Computed values

* Co2PdNi4 (11-20) surface (R3m), 5.0 Å thick layer: PBEsol surface energy γ 2.44 J/m²
* Fe8Co (I4/mmm): MEAM (force field) elastic stiffness constant C44 129.4 GPa, Voigt-Reuss-Hill Poisson ratio ν_VRH 0.303, longitudinal wave velocity of the polycrystalline aggregate 6.080 km s⁻¹, speed of sound (shear waves, polycrystal) 3.234 km s⁻¹, Θ_D (elastic) 474.0 K
* TiGeN2O (010) surface (Cc), 12.0 Å thick layer: HSE06 surface energy γ 1.47 J/m²
* WMoIr3Co3 (P-6m2), neutral vacancy on the Ir sublattice, 24-atom cell, μ_i = μ_i(pure element): optB88-vdW (remark: doubtful: it includes the strain energy of another functional's geometry) formation energy 2.18 eV
* MgCdSTe (11-20) surface (R3m), 8.6 Å thick layer: N12 (remark: doubtful: it includes the strain energy of another functional's geometry) surface energy γ 0.20 J/m²
* beta-Ti3Au (Pm-3n), Hf on the Ti site, substituted fraction x = 1/24: PBEsol DOS near E_F (about ±0.4 eV) 1.080 states/eV per atom
* NbW2 (P-3m1), neutral antisite W on the Nb sublattice, 36-atom supercell, Nb-rich conditions: PBEsol formation energy 0.18 eV
* Nb3W5 (Im-3m): r2SCAN+SOC DOS near E_F (about ±0.4 eV) 0.493 states/eV per atom